First-principles data

According to HISS, interstitial oxygen near the 4H-SiC(112̄0)/SiO₂ interface (1.7 Å into the 4H-SiC from interface 2, bonded to 3 Si at charge +2, bonded to 1 C + 1 Si at charge -2) (remark: one site in one model; includes a wider rearrangement of the stack; the same calculation in HSE06 missed its lab check) has an Et − Ev (0/-2), 4H-SiC of 3.48 eV.